Calculated properties

crystal	case	method	shortest interfacial O-Al bond, adsorbate O to substrate Al [Å]	O-H(surf)···O hydrogen bond length (shortest, H···O) [Å]	largest Δd(C-O) on adsorption [Å]	maximum change in C–C bond length upon adsorption [Å]	largest Δd(O-H) on adsorption [Å]
acetic acid adsorbed on chlorinated α-Al2O3(0001), with 5.1 terminal Cl and 5.1 bridging OH per nm²	coverage 0.73 per nm², intact	r2SCAN+rVV10	2.01	1.56	-0.064	-0.022	0.019